SrZn3Al4 (P4/mmm, tetragonal) / r²SCAN+SOC / mean density of states in a window of roughly ±0.2 eV centred on EF 0.279 states/eV per atom